r²SCAN-L predicts that Cd4SSe2Te (space group I-42m) has a formation energy per atom of -0.68 eV atom⁻¹.

SevenNet-0 (machine-learned potential) gives Rh3Ag2Cu2 (space group I4mm) (remark: without LO-TO splitting) a top zone-centre optical mode of 233 1/cm.

hybrid DFT (HSE06) gives MgSc2GeO6 (space group P-6m2) a calculated E_g^dir of 3.053 eV.

DFT (PBEsol) gives Ni5In2 (space group Cccm) a V/N of 13.1 Å^3/atom.